First-principles data

* MoO3 adsorbed on Mo(321): detailed balance with unit sticking on RPBE//rev-vdW-DF2 (remark: the same calculation in rev-vdW-DF2 missed its lab check on binding energies) log10 of the thermal desorption rate constant k_des in s⁻¹ at 200 °C -43.8, log10 of the thermal desorption rate constant k_des in s⁻¹ at 300 °C -33.0, log10 of the thermal desorption rate constant k_des in s⁻¹ at 400 °C -25.5
* Mo(N(CH3)2)4 adsorbed on Mo/Si-terminated tetragonal MoSi2(110): detailed balance with unit sticking on r²SCAN+rVV10//rev-vdW-DF2 (remark: the same calculation in rev-vdW-DF2 missed its lab check on binding energies) log10 of the thermal desorption rate constant k_des in s⁻¹ at 200 °C -21.7, log10 of the thermal desorption rate constant k_des in s⁻¹ at 300 °C -13.8, log10 of the thermal desorption rate constant k_des in s⁻¹ at 400 °C -8.2
* CH(CH₂CH₃)CH₂CH₂CH₂CH₂ ring adsorbed on Ru(0001): detailed balance with unit sticking on rev-vdW-DF2 (remark: this method missed its lab check on binding energies) log10 of the thermal desorption rate constant k_des in s⁻¹ at 200 °C 7.7, log10 of the thermal desorption rate constant k_des in s⁻¹ at 300 °C 9.3, log10 of the thermal desorption rate constant k_des in s⁻¹ at 400 °C 10.4